amorphous InGaO_x (In/Ga = 1/2), In atom (with a share of the trapped electrons; neighbours O at 2.11, 2.23, 2.27 and 2.30 Å; nearest metal In at 2.82 Å; 4.13 Å from the defect) at interstitial H (charge -1; as a hydroxyl; nearest metals Ga at 2.5 Å, Ga at 2.6 Å, In at 2.7 Å, In at 3.2 Å and Ga at 3.2 Å) by LAK on r2SCAN geometries (remark: such values missed their lab check, which had only other elements; a learned potential made the glass; metals trap two of the electrons, and in HSE06 such forms are almost never as stable as charge +1) → quadrupole coupling C_Q of ¹¹⁵In -350 MHz, field-gradient asymmetry η 0.51
amorphous InZnO_x (In/Zn = 1/3), Zn atom (bonded to 4 O; 3.83 Å from the defect) at an O vacancy (charge 0; the missing O was bonded to 1 In and 3 Zn; nearest metals In at 1.7 Å, Zn at 1.8 Å, Zn at 2.1 Å, Zn at 2.5 Å and In at 3.3 Å) by LAK on r2SCAN geometries (remark: such values missed their lab check; a learned potential made the glass; it may ionize in a larger cell) → quadrupole coupling C_Q of ⁶⁷Zn 15.5 MHz
monoclinic ZrO₂, Sc on the Zr site, charge 0, spin 1/2, about C1 symmetry, nucleus: O with 3 Zr at 2.04 to 2.18 Å, 2.82 Å from the atom with the most spin by HSE06 (remark: a lower, rearranged state exists) → net p spin on the atom (in its PAW sphere) 0.038 electrons
elementary step CH₂N* → HCN* + H* at the Si/Ti-terminated (0001) surface of Ti₅Si₃ by harmonic transition-state theory on rev-vdW-DF2 (remark: this method missed its lab check on barriers; the program warned about an electronic state) → log10 of the forward rate constant in s⁻¹ (200 °C) 9.5, log10 of the forward rate constant in s⁻¹ (300 °C) 10.0, log10 of the forward rate constant in s⁻¹ (400 °C) 10.4, log10 of the backward rate constant in s⁻¹ (300 °C, per site at unit coverages) -4.9
β-Ga2O3 (space group C2/m), Fe on Ga's site next to Si on Ga's site, in its lowest form at each charge by r2SCAN (remark: the pair may not be bound; not checked against measurements) → relaxation volume (charge +2, Fermi level at the valence band top) -5.4 Å³, relaxation volume (charge +2, Fermi level at the conduction band bottom) 9.1 Å³
amorphous GaZnO_x (Ga/Zn = 2/1), O atom (bonded to 3 Ga; 2.82 Å from the defect) at interstitial H (charge -1; as a hydroxyl; nearest metals Zn at 2.3 Å, Ga at 2.4 Å, Ga at 2.5 Å, Zn at 2.6 Å and Ga at 3.3 Å) by LAK on r2SCAN geometries (remark: such values missed their lab check; a learned potential made the glass; it may ionize in a larger cell; metals trap two of the electrons) → quadrupole coupling C_Q of ¹⁷O 6.14 MHz
amorphous InGaZnO₄ bearing 6.9 OH groups per square nanometer, surface O atom (bonded to Ga, and to Al of the adsorbate; accepting an H bond from O; 1.2 Å below the adsorbate-free surface's top heavy atom) beside the adsorbed product of the step O-H* + O-AlEt2* → (O)2AlEt* + C2H6 (earlier: AlEt3 monomer binds at O-H and loses Et as C2H6), coverage 0.86 × 10¹⁴ cm⁻² by r2SCAN on r2SCAN+rVV10 geometries (remark: one small patch, and a learned potential made the glass; the surface is metastable, as it has a lower form; the product may have lower forms) → Bader charge of O (ground state) -1.46 e, Bader charge of O (with the core hole, counting its charge) -0.85 e
interstitial H at the coincidence interface of RuAl(110) with O-terminated α-quartz SiO2(0001), one solute atom per 1.26 nm², matched at 10:6 surface cells, rotated by 0°, SiO2 strained by 1.1% and -1% by r2SCAN (remark: not checked against measurements; an idealized interface, with no sites tried inside the SiO2; the partner has distorted; the fracture surfaces are metastable; may not be fully relaxed; the host has moments that may be an artifact; the interface was relaxed in a higher electronic state; the conductor would break within itself first; the bare oxygen-rich face may have a lower form) → free-surface segregation energy from an interstitial site in bulk RuAl (negative if bound) (solute on the RuAl fracture surface) -1.05 eV
bixbyite In₂O₃, Si–Zn complex (Si_In–Zn_In), charge 0, C1 symmetry, local vibrational mode: the 2nd highest of 4 found about its light atoms, mainly a stretch of O-Si by PBEsol at r2SCAN's lattice (remark: its lab check passed, but had no case like this; the structure may be metastable in r2SCAN) → harmonic wavenumber 728 cm-1
surface reaction RuCl₄* → RuCl₃* + Cl* on CsCl-type RuSi (110), Ru/Si-terminated, carrying 4.1 I per nm² beforehand, surface cell area 0.97 nm² by RPBE//rev-vdW-DF2 (remark: the layer rearranges into a higher form than its reference, and a lower one may exist; an adsorbed state may be short-lived; the saddle has no imaginary mode on a rigid slab) → activation barrier from the adsorbed reactant 0.65 eV
Mo₂N (space group I4₁/amd, tetragonal), Sb on the Mo site by r2SCAN (remark: not checked against measurements; the host's order may not be its lowest; the perfect host can distort, which makes this less sure; the ideal crystal is unstable in this method) → solution energy (against bulk Sb and bulk Mo) 2.86 eV
AlAs (space group F-43m), perfect screw dislocation, Burgers vector 1/2⟨110⟩, line along ⟨110⟩, core structure: glide set, reconstructed with a double period, dipole array with cores 20 Å apart by r2SCAN (remark: not checked against measurements) → shortest Al-As bond (at the core) 2.40 Å, longest Al-As bond (at the core) 2.60 Å, As-As bond length (at the core) 2.60 Å, Al-Al bond length (at the core) 2.74 Å
4H-SiC, Cl–N complex (Cl_C–N_C), lowest-energy structure taken separately for each charge by HSE06 (remark: not checked against measurements) → transition level above valence band (+1/0) 2.55 eV, pressure coefficient of the transition level's height above the valence band (+1/0) 6 meV/GPa, pressure coefficient of the transition level's depth below the conduction band (+1/0) -4 meV/GPa
hexagonal La₂O₃ (space group P3̄m1, trigonal), Fe on the La site, total spin moment of 7 μB in the +2 charge state and 6 μB in the +1 charge state by HSE06 (remark: the carrier changes its orbital on the way; one vibration describes it poorly; the host also self-traps holes; from an extrapolated curve; such barriers missed their lab check, and real ones can be far lower) → classical capture barrier from the configuration-coordinate curves (hole capture at charge +1) 0.06 eV, Marcus capture barrier (hole capture at charge +1) 0.06 eV
silanol-terminated SiO₂(101) in the α-cristobalite structure, α_OH = 4.9 OH/nm² (single silanols only), reaction O-TaCl4* + AlHMe2 → O-TaHCl3* + AlMe2Cl (ligand swap with a co-reactant; following O-H* + TaCl5 → O-TaCl4* + HCl; the grafted Ta is bonded to one O and one OH of the surface), 1.63 nm² surface cell by ωB97M-V//r2SCAN+rVV10 (remark: not checked against measurements) → reaction energy (from the separated reactants to the separated products) -0.45 eV, reaction energy (from the separated reactants to the separated products, at the best site found) -0.50 eV, reaction energy (from the separated reactants to the adsorbed products, before desorption) -1.63 eV, desorption energy of the gaseous product 1.18 eV
amorphous phase of In-Ga-Zn-O with 2:1:2 cation stoichiometry, Zn atom (neighbours O at 1.93, 1.95 and 1.99 Å; H at 1.65 Å; nearest metal Zn at 2.73 Å; 1.65 Å from the defect) at an O vacancy holding one H (charge -1; as H on metal; the missing O was bonded to 2 In and 2 Zn; nearest metals In at 2.0 Å, Zn at 2.0 Å, In at 2.1 Å, Zn at 2.3 Å and Ga at 3.4 Å) by LAK ΔSCF on r2SCAN geometries (remark: not checked against measurements; a learned potential made the glass; it may ionize in a larger cell; metals trap two of the electrons, and in HSE06 such forms are almost never as stable as charge +1; without the cell's charged background, about 0.2 eV higher per unit of positive charge) → core-level Zn 2p binding-energy shift (relative to its element's mean in the defect-free film) 0.06 eV
gaseous RhCl3F3 by r2SCAN-D4//ωB97X-D3(BJ) (remark: the doublet is spin-contaminated, so the true gap may be twice this; a ground state's spin is unsure; a species has a lower, rearranged form) → energy of the doublet relative to the quartet -7.8 kJ/mol
amorphous phase of In-Ga-Zn-O with 2:1:3 cation stoichiometry, Zn atom (neighbours O at 1.95, 2.01 and 2.02 Å; H at 1.68 Å; nearest metal Zn at 2.67 Å; 1.68 Å from the defect) at interstitial H (charge -1; as H on metal; nearest metals Zn at 1.7 Å, Zn at 1.9 Å, Zn at 2.5 Å, Zn at 2.8 Å and Zn at 3.1 Å) by LAK ΔSCF on r2SCAN geometries (remark: not checked against measurements; a learned potential made the glass; usually not the lowest form at this charge; includes a lasting rearrangement of the glass; without the cell's charged background, about 0.2 eV higher per unit of positive charge) → core-level Zn 2p binding-energy shift (relative to its element's mean in the defect-free film) 0.03 eV
reaction Cu(Me-amd)* + H* → Cu* + HMe-amd* on Al/Cu-terminated η2-CuAl(001) (axes b < c < a), HMe-amd: N,N'-dimethylacetamidine, Me-amd: N,N'-dimethylacetamidinate by rev-vdW-DF2 (remark: this method missed its lab check; the saddle is only one stage's, and another may be higher; DFT didn't follow the whole path) → activation barrier from the separately adsorbed reactants 1.39 eV
Pt(111)/w-Al₀.₆₇Sc₀.₃₃N(0001)/Pt(111) capacitor in short circuit, 8 cation planes thick, ordered alloy with zigzag chains of the rarer cation, fcc Pt strained to fit the film, abrupt single-domain model, with Sc in place of all the outermost cations at its top interface, polarized away from the top interface, at the interface that the polarization points away from by r2SCAN+rVV10 (remark: not checked against measurements) → areal density of contacts from the film's N to the electrode's Pt 14.5 per nm², shortest length of contacts from the film's N to the electrode's Pt 2.06 Å, mean length of contacts from the film's N to the electrode's Pt 2.11 Å, areal density of contacts from the film's Sc to the electrode's Pt 36.2 per nm², shortest length of contacts from the film's Sc to the electrode's Pt 2.76 Å, mean length of contacts from the film's Sc to the electrode's Pt 3.25 Å
(0001)-oriented wurtzite-phase ZnO, surface-hydroxylated to 5.6 bridging OH groups/nm², surface Zn atom (bonded to 4 O, and to F of the adsorbate; 1.1 Å below the adsorbate-free surface's top heavy atom) beside intact adsorbed ClF3, coverage 0.92 × 10¹⁴ cm⁻² by r2SCAN ΔSCF on r2SCAN+rVV10 geometries (remark: its lab check passed, but had no case like this; the slab has an unscreened polarization field; partly dissociated, with a bond stretched by over 18%; the slab's own field lowers the top's lines by roughly 0.2 eV against the substrate's; at best metastable, as a reacted form is lower; a bond of the surface opens) → core-level Zn 2p3/2 binding-energy shift (relative to the substrate's own line) 0.26 eV, initial-state part of the Zn 2p3/2 shift (relative to the substrate's own line) -0.14 eV
TaN (space group Fm3̄m, cubic), freestanding [100]-oriented nanowire, 0.61 nm in diameter,, modeled as a periodic Ta₆N₆ cell of 12 atoms by RPBE on rescaled r2SCAN geometries (remark: partly reconstructed from the ideal cut) → density of states at the Fermi level 0.393 states/(eV atom)
amorphous HfO₂ slab bearing 6.7 OH per square nanometer of surface, band of the antisymmetric Si-C stretch of CH3 bonded to Si (mixed with the rock of CH3 bonded to Si; 2 modes per cell) at the reacting site after the step O-H* + SiMe3(NMe2) → O-SiMe3* + HNMe2, cell area 1.2 nm² by PBEsol (remark: one small patch, and a learned potential made the glass; the product may have lower forms) → mean length of the stretching bonds 1.877 Å
wurtzite AlN (space group P63mc), Be on Al's site next to Hf on Al's site, charge 0, atom: Be with 4 N at 1.79 to 1.91 Å, part of the defect by PBEsol ΔSCF on r2SCAN geometries (remark: such values missed their lab check, which had only other elements) → core-level Be 1s binding-energy shift (relative to Be on Al's site at charge -1) 0.61 eV